Simulation summary

## N dangling bond (two Si back-bonds) carrying added H in the interface region of Si3N4 on polar GaN, 5.4 Å into amorphous Si3N4 from interface 1 (Ga face, (0001), of GaN)
r2SCAN results
remark: one site in one model; a lower structure may be missing; not checked against measurements
binding energy (positive if bound) relative to a free H atom (Fermi level at mid-gap of GaN): 4.64 eV
binding energy (positive if bound) relative to a free H atom (Fermi level at the CBM of GaN): 3.63 eV

## surface-fluorinated monoclinic HfO2(-111) (F coverage: 18.3 atoms/nm²), ligand transfer F* + SiH4 → H* + SiH3F, which hands H to a top Hf atom (originally bonded to 5 F and 3 O), 1.31 nm² surface cell
transition-state theory on RPBE//r²SCAN+rVV10 results
remark: r2SCAN+rVV10 missed its lab check on barriers; the starting site has a lower form; the surface is metastable, as it has a lower form
log10 of the rate of crossing the barrier in s⁻¹ (from the gas at 1 Torr, per free site, 150 °C): -16.5
log10 of the rate of crossing the barrier in s⁻¹ (from the gas at 1 Torr, per free site, 250 °C): -12.9
log10 of the rate of crossing the barrier in s⁻¹ (from the gas at 1 Torr, per free site, 350 °C): -10.5

## gaseous ZnH(OtBu), name: (tert-butoxo)hydridozinc
binary-encounter-Bethe (BEB) theory on G0W0 levels//ωB97X-D3(BJ) results
remark: this method missed its lab check
peak total electron-impact ionization cross section: 16.5 Å²

## insertion channel of the gas-phase SiF2 + NiCl2 reaction leading to Ni(SiClF2)Cl
ωB97M-V//ωB97X-D3(BJ) results
remark: this method missed its lab check on transition metals' reaction enthalpies; the bond is only partly broken in the product
reaction enthalpy at 298 K: -109.6 kJ/mol
Gibbs energy of reaction at 100 °C and 1 bar: -48.8 kJ/mol
Gibbs energy of reaction at 200 °C and 1 bar: -32.6 kJ/mol
Gibbs energy of reaction at 300 °C and 1 bar: -16.6 kJ/mol
Gibbs energy of reaction at 400 °C and 1 bar: -0.7 kJ/mol

## RhCl(PF3)2* dissociation to Rh(PF3)2* + Cl* on O/Rh(211) with 7.9 O atoms/nm², surface cell area 1.78 nm²
harmonic transition-state theory on r²SCAN+rVV10//rev-vdW-DF2 results
remark: the same calculation in rev-vdW-DF2 missed its lab check on clean surfaces' barriers; the surface itself rearranges; the layer rearranges into a higher form than its reference, and a lower one may exist; it may split as it lands; the barrier may be far too high, as the path may not begin at the reactant's lowest pose; the saddle has no imaginary mode on a rigid slab; the slab's lower magnetic state isn't used; may be too fast, as any rise to the separated fragments isn't counted
log10 of the forward rate constant in s⁻¹ (200 °C): 6.9
log10 of the forward rate constant in s⁻¹ (300 °C): 7.9
log10 of the forward rate constant in s⁻¹ (400 °C): 8.7

## wurtzite aluminum nitride in P63mc, Hf_{Al}-H_{i} pair, charge 0, Cs symmetry, local vibrational mode: the highest of 3, mainly a stretch of Hf-H
r2SCAN results
share of the mode's kinetic energy (on the defect's H): 0.99
angle of the motion from the c axis (for the defect's H): 76 degrees

## product complex of the vapor-phase ligand redistribution WOF4 + SiH2I2 → WOF3I + SiH2FI, S = 0
ωB97M-V//ωB97X-D3(BJ) results
remark: not checked against measurements
enthalpy at 298 K relative to the separated reactants: -46.9 kJ/mol

## bare wurtzite ZnO(10-10) surface, Cl atom (bonded to Mo, and to Zn of the surface) of intact adsorbed MoO2Cl2, coverage 0.75 × 10¹⁴ cm⁻²
r²SCAN ΔSCF on r²SCAN+rVV10 geometries results
remark: its lab check passed, but had no case like this; partly dissociated, with a bond stretched by over 18%; at best metastable, as a reacted form is lower
core-level Cl 2p3/2 binding energy (from the vacuum level of the adsorbate-free surface, calibrated to one measured line): 204.02 eV

## interstitial hydrogen close to the interface of a-HfO2 on 1L WSe2, 0.4 Å on the monolayer WSe2 side of interface 2, bonded to 1 oxygen at charge +1 but to 1 hafnium at charge -1
HSE06+D3(BJ) results
remark: one site in one model; one charge is only metastable; its depth differs with its charge; this method missed its lab check; includes rebonding
vertical level above valence band of monolayer WSe2 (charge 0 to +1): 0.36 eV
relaxation energy after the vertical transition (charge 0 to +1): 3.11 eV
mass-weighted displacement ΔQ between the charge states (+1/0): 5.3 amu^½ Å

## the reaction N2O* → NO* + N* on Ir(111) precovered with 9.7 O per nm², 1.03 nm² cell
optB88-vdW//rev-vdW-DF2 results
remark: not checked against measurements; the layer rearranges into a higher form than its reference, and a lower one may exist; the search may have missed a lower arrangement of the layer
reaction energy (each species adsorbed separately): 0.80 eV

## amorphous GaZnO_x (Ga/Zn = 5/1), O atom (bonded to 3 Ga and 1 Zn; 2.90 Å from the defect) at an O vacancy holding two H (charge +2; as one H on metal and a hydroxyl; the missing O was bonded to 3 Ga; nearest metals Ga at 1.8 Å, Ga at 1.8 Å, Ga at 2.5 Å, Ga at 3.3 Å and Ga at 3.4 Å)
r2SCAN results
remark: such values missed their lab check; a learned potential made the glass
quadrupole coupling C_Q of ¹⁷O: -3.22 MHz
field-gradient asymmetry η: 0.51

## perovskite BaTiO3/CaTiO3 (001) superlattice, 1 and 1 cation planes in turn, stress-free, space group Pmm2
r²SCAN+rVV10 results
remark: not checked against measurements
effective coordination number of Ca: 8.7
largest displacement of Ca from its ideal site: 0.41 Å
mean bond length of Ti: 1.930 Å
shortest bond of Ti: 1.816 Å
effective coordination number of Ti: 5.3
largest displacement of Ti from its ideal site: 0.21 Å

## adsorbed-state conversion of Hf(NH3)I4 into Hf(NH2)(HI)I3 on (100)-oriented HfN with hafnium/nitrogen surface termination
r²SCAN+rVV10//rev-vdW-DF2 results
remark: the same calculation in rev-vdW-DF2 missed its lab check
activation barrier from the adsorbed reactant: 1.67 eV

## extra Na atom at an interstitial site near the amorphous SiO2/amorphous InGaZnO4 interface, 1.7 Å into the amorphous SiO2 from interface 2, bonded to 5 O at charge +1, Fermi level at the VBM of amorphous InGaZnO4, against bcc Na
HISS results
remark: one site in one model; a hybrid's energy for a metal is a doubtful reference; not checked against measurements
formation energy (charge +1): -5.49 eV

## rutile tin dioxide in P42/mnm, P_{O} center, total magnetic moment 0 μB for q = +7 and 1 μB for q = +6, metastable configuration at q = +6
HISS results
remark: it has rearranged away from the named sites; one charge is never the lowest (negative U); an unsure charge correction
mass-weighted displacement ΔQ between the charge states (+7/+6): 3.47 amu^½ Å
largest displacement of an atom between the charge states (+7/+6): 0.22 Å

## otherwise H-passivated (110) surface of Si, gain peak (mostly the Si-H stretch of SiH bonded to three Si) in the infrared difference spectrum (after less before, reacting groups only, field normal to the surface, 20 cm-1 line width) of the step SnH4(g) → SnH3* + H* (at two bonded surface atoms (bare Si and bare Si)), cell area 1.3 nm²
r²SCAN+rVV10 results
remark: not checked against measurements; the product may have lower forms
infrared intensity gained (per cell, as that of one line of the same height): 8.6 km/mol

## Al2O3 on InGaZn4O7 (both amorphous), Zn atom (bonded to 4 O at 1.96 to 2.13 Å; 4.1 Å from the defect's centre; 1.3 Å into the amorphous Al2O3 from the interface) at C on O's site with added H (charge +7; 2.8 Å into the amorphous InGaZn4O7 from the interface) in a stack
HSE06 results
remark: one small model of the interface; includes a wider rearrangement of the stack; an unsure alignment; atoms move off their sites
intrinsic-atomic-orbital (IAO) charge of Zn (ground state): 1.55 e

## amorphous Ga2O3 (a-Ga2O3), O atom (of a hydroxyl; neighbours Ga at 1.89 Å (which has 4 O), Ga at 2.00 Å (4 O); H at 1.035 Å; 1.03 Å from the defect) at an O vacancy holding two H (charge +2; as one H on metal and a hydroxyl; the missing O was bonded to 3 Ga; nearest metals Ga at 1.8 Å, Ga at 1.8 Å, Ga at 2.3 Å, Ga at 2.9 Å and Ga at 3.3 Å)
HSE06 ΔSCF on r²SCAN geometries results
remark: a learned potential made the glass; without the cell's charged background, about 0.2 eV higher per unit of positive charge
core-level O 1s binding-energy shift (relative to its element's mean in the defect-free film): 0.74 eV

## interstitial W atom in hydrogenated amorphous carbon (a-C:H) containing 36 at.% H, charge state +1, ground-state site in each structural model, averaged over models
r2SCAN results
remark: this method missed its lab check; the glass is a bond-switching model
distance from W to its nearest atom: 2.08 Å

## As dangling bond (back-bonded to two Ga and one In) near the Al2O3/In0.5Ga0.5As(110) interface, 1.0 Å into the In0.5Ga0.5As from interface 1, the upper (110) face of In0.5Ga0.5As against Al2O3, total charge 0, reaction: among the atoms of As• + HCl, a step that breaks As-Ga, Al-O, Al-O, Al-O, Al-Cl and O-H and forms As-Cl, Ga-O, Al-O, Al-H, O-Al, Al-O and Al-H
LC-ωPBE + transition-state theory with a kT/h prefactor results
remark: one path at one site in one model; a more direct path may be much lower; may include a change elsewhere in the stack; the reactants have a lower arrangement; not checked against measurements
log10 of the zero-point-corrected forward rate per second (at 125 °C): -26.8
log10 of the zero-point-corrected forward rate per second (at 400 °C): -10.4

## hydroxylated monoclinic ZrO2(-111), with 4.5 bridging OH per nm², N atom (in C12H29N3Ta; bonded to 2 C and Ta; N-C 1.46 to 1.47 Å, N-Ta 2.02 Å) of the adsorbed product of the step O-H* + Ta(NtBu)(NEt2)3 → O-Ta(NtBu)(NEt2)2* + HNEt2, coverage 0.75 per nm²
PBEsol ΔSCF on r²SCAN+rVV10 geometries results
remark: its lab check passed, but had no case like this; the product may have lower forms
core-level N 1s binding energy (from the vacuum level of the adsorbate-free surface, calibrated to one measured line): 402.50 eV

## O vacancy near the HfO2/In-terminated InP(001) interface, 2.1 Å into the amorphous HfO2 from interface 1, the upper cation-terminated (001) face of InP against HfO2, at a site bonded to 3 Hf
TASK results
remark: one site in one model; one charge is only metastable; includes a wider rearrangement of the stack; the carrier is trapped on other atoms nearby; not converged with the cell's size; a lower structure may be missing; the same calculation in HSE06 missed its lab check
transition level above valence band of InP (+2/0): 2.47 eV

## Co substituting for Al at the Σ7 (321)[-111] symmetric tilt grain boundary in CsCl-type RuAl, one solute atom per 1.00 nm²
PBEsol results
remark: not checked against measurements
Rice-Wang change in the work of separation per solute atom (negative if embrittling) (solute at its most stable site on either fracture surface): 0.49 eV

## SiH3SiH2SiH2 adsorbed on Si-terminated Mo3Si(110) precovered with 3.7 N(CH3)2 per nm², 1.35 nm² cell
optB88-vdW//rev-vdW-DF2 results
remark: the same calculation in rev-vdW-DF2 missed its lab check on clean surfaces; the layer rearranges into a higher form than its reference, and a lower one may exist; the search may have missed a lower arrangement of the layer
formation energy (against SiH4(g) and H2(g)): -1.42 eV

## ordered Hf0.5Zr0.5O2 in Pc, C_{O}-Mg_{Hf} pair, polar orthorhombic phase, Hf and Zr in alternate (001) planes, charge -1, spin 1/2, on the O site with 2 Hf and 1 Zr at a mean 2.11 Å, about C1 symmetry, nucleus: O with 2 Hf at 2.06 to 2.38 Å and 2 Zr at 2.14 to 2.18 Å, 2.51 Å from the atom with the most spin
DD-PBE0 on HSE06 geometries results
isotropic ¹⁷O hyperfine coupling a: -27.4 MHz
axial ¹⁷O hyperfine coupling b (A∥ = a + 2b): -5.61 MHz
quadrupole coupling eQVzz/h of ¹⁷O: -1.20 MHz
net spin on the atom (in its Voronoi cell): 0.043 electrons

## an N vacancy near the interface of Al2SiO5 on GaN(0001), 4.1 Å into the GaN from interface 1, the Ga face, (0001), of GaN against Al2SiO5, total charge +1, reaction: the N vacancy + H2 → 2 H on its cations
HSE06 + transition-state theory with a kT/h prefactor results
remark: one path at one site in one model; the H2 is bound to the site; more than one step, with one saddle converged; not checked against measurements
log10 of the zero-point-corrected reverse rate per second (at 125 °C): -9.9
log10 of the zero-point-corrected reverse rate per second (at 400 °C): -0.3

## the gas-phase ligand exchange TaHCl4 + BH3 → TaH2Cl3 + BH2Cl
PBE0-D3(BJ)//ωB97X-D3(BJ) results
remark: not checked against measurements
reaction enthalpy at 298 K: 43.7 kJ/mol

## clean Ru(0001), band of the umbrella of CH3 bonded to two Ru (mixed with the antisymmetric deformation of CH3 bonded to two Ru; one mode per cell) at the reacting site after the step AlMe3 → AlMe2* + Me*, cell area 1.0 nm²
rev-vdW-DF2 results
remark: such values missed their lab check in r2SCAN+rVV10; the product may have lower forms
harmonic wavenumber: 1300 cm-1

## bixbyite In2O3 in Ia-3, Au on In's site, on the In site with 6 O neighbours at a mean 2.18 Å, net spin 1 μB at charge +1 and 0 μB at charge 0, in a metastable form at charge 0
HSE06 results
remark: one charge is never the lowest (negative U); such energies were too low in their lab check
vertical photoionization energy (electron release from charge 0): 2.09 eV

## cubic Y2O3 in Ia-3, Ge on Y's site next to N on O's site, charge +1, spin 1/2, on the Y site with 6 O at a mean 2.28 Å, about C1 symmetry, nucleus: Ge with 3 O at 1.82 to 1.83 Å and 1 N at 1.86 Å, part of the defect, 1.86 Å from the atom with the most spin
DD-PBE0 on HSE06 geometries results
quadrupole coupling eQVzz/h of ⁷³Ge: 37.4 MHz
net spin on the atom (in its Voronoi cell): -0.009 electrons

## aqueous cleavage of the Ti-N bond of Ti(NH2)3-NHTi(NH2)3 (a cluster model of a nitrogen-rich nitride of Ti) by acid hydrolysis with H3O⁺, 3 extra explicit H2O, [etchant] = 1 M, hydrolysis pathway
ωB97M-V/SMD//B3LYP-D4 results
remark: this method missed its lab check; includes the metal's uptake of water; the metal may hold too few waters; forms with a further bridge, which can be much lower, were left out
electronic energy of the reactant complex relative to the separated reactants: -630.1 kJ/mol
electronic energy of the transition state relative to the separated reactants (Ti-N breaks): -579.6 kJ/mol
electronic energy of the product complex relative to the separated reactants: -622.8 kJ/mol

## clean Al(111), surface Al atom (bonded to 8 Al, and to F of the adsorbate; 0.4 Å above the adsorbate-free surface's top heavy atom) beside reacted NF3 (split into N (on Al) and 3 × F (on Al)), coverage 0.91 × 10¹⁴ cm⁻²
r²SCAN on r²SCAN+rVV10 geometries results
remark: other products may be lower
Bader charge of Al (ground state): 0.39 e
Bader charge of Al (with the core hole, counting its charge): -0.76 e